Simulation summary

- zinc orthovanadate (Cmce), point defect Ag_Zn (site 2 of 2), 1/6 substitution: HSE06 ΔE_sub 3.90 eV
- Ca2Ga2O5 (Ima2): HSE06 theoretical widest DOS gap near the Fermi level E_F 4.024 eV, theoretical energy of the lowest unoccupied state relative to the highest occupied state 4.024 eV
- tungsten digermanide (P6₂22): PBEsol bulk modulus K 192 GPa
- IrAg₈ (I4/mmm): r2SCAN unit cell dimension a 8.583 Å, c-axis lattice parameter 4.123 Å
- (100)-oriented YBiV₂O₈ surface (I4̄m2), 10.8 Å thick film: HSE12+SOC (remark: doubtful: it includes the strain energy of another functional's geometry) specific surface energy 0.41 J/m2
- PtAl₄Ge, (101) thin film, ~14 Å thick, indexed on the ordered crystal's axes, outermost Al replaced by Ga: PBEsol work function 4.18 eV
- (112̄0)-oriented YAgOSe surface (R3̄m), 5.9 Å thick film: HSE06 (remark: doubtful: the cells may differ in a second way, such as a distortion that only some of them made, so their differences needn't come from the stated change) specific surface energy 0.60 J/m2
- ScAg4 (I4/m), (110) surface, 13.8 Å film: MVS work function 4.11 eV
- SrPdP (I41md): PBEsol theoretical energy band gap 0.00 eV
- NbNiAl₂ (I4̄m2): HSE12s mean density of states in a window of roughly ±0.2 eV centred on E_F 0.627 states/eV per atom, Fermi velocity averaged over the Fermi surface 4.179 10⁵ m/s
- LiSr₄B₃N₆ (Im3̄m): HSE06 theoretical widest DOS gap near the Fermi level E_F 3.223 eV, theoretical energy of the lowest unoccupied state relative to the highest occupied state 3.223 eV
- Y3Ru4Bi (C2/m): r2SCAN mean density of states in a window of roughly ±0.4 eV centred on E_F 0.591 states/eV per atom
- KCuCl₂, (112̄0) thin film, ~10 Å thick, indexed on the ordered crystal's axes, outermost K replaced by Na: r2SCAN theoretical E_g^dir 3.468 eV
- V3Ru3Ga2 (R3m), (11-20) surface, 8.4 Å film: r2SCAN work function 4.67 eV
- Sc₂BiSbTe₆, point defect Br_Te (site 1 of 6) in a sheet, 1/12 substitution: r2SCAN (remark: doubtful) net μ_spin per cell 0.333 μ_B, maximum spin magnetic moment on a single atom 0.050 μ_B
- HfZr5N5 (P-1), Sn substituting for Zr (site 3 of 3), 1 in 15: PBEsol ΔE_sub 5.25 eV
- MgHf2In3 (Cmmm): BEEF-vdW theoretical energy band gap 0.00 eV
- (100)-oriented Ti₅In₂Sn surface (I4/mmm), 8.3 Å thick film: HISS theoretical energy band gap 0.00 eV
- Hg2Zn3S2Te3 (Imm2), (010) surface, 8.5 Å film: HSE06 theoretical E_g^dir 1.353 eV
- (001)-oriented scandium monosilicide surface (Pnma), 7.9 Å thick film: PET-MAD-S 1.6 (machine-learned potential) specific surface energy 1.80 J/m2
- In3NP2 (I-4m2), S substituting for P, 1 in 10: LDA (remark: doubtful: it includes the strain energy of another functional's geometry) ΔE_sub -0.77 eV
- (010)-oriented Si₃CSn₂ surface (Cm), 5.8 Å thick film: r2SCAN average nearest-neighbor distance ⟨d_NN⟩ 2.118 Å, distance between the top and bottom atomic planes of the slab 4.854 Å, shortest nearest-neighbor distance 1.761 Å
- MoZnInF₆ (P312): PBEsol cell volume per atom 16.9 Å3/atom
- hexagonal GST-147 (P3̄m1), point defect Ag_Sb (site 2 of 2), 1/12 substitution: r²SCAN+rVV10 unit cell dimension a 4.231 Å, c-axis lattice parameter 23.98 Å, average of the 6 shortest interatomic distances from the doping site 3.013 Å, relative change in volume per atom -2.119 %